Simulation summary

Q: What does GAM give for ScHfN2 [P63/mmc]?
A: The electronic DOS in a window of about ±0.2 eV centered on the Fermi energy is 0.328 states/eV per atom and the E − E(P4/mmm) is 54.53 meV atom⁻¹.

Task: estimate the PET-OMAD-S+D3(BJ) (machine-learned potential) result for Cs2SrZn2Se2S2 [No. 12].
Answer: incompressibility 33 GPa